compound & case & theory & remark & A(⁷Li) principal value (smallest in magnitude) [MHz] & intermediate-magnitude principal component of the ⁷Li HFC tensor [MHz] & A(⁷Li) principal value (largest in magnitude) [MHz] \\
\hline
hexagonal gallium mononitride & ($\mathrm{Li_{Ga}}$ + $\mathrm{Fe_{Ga}}$) complex, charge -1, spin 3, about Cs symmetry, nucleus: Li with 3 N at 1.96 to 2.00 Å, part of the defect, 3.21 Å from the atom with the most spin & hybrid DFT (HSE06) & a state with opposed spins is lower; not HSE06's ground state & 0.08 & 1.14 & -1.40 \\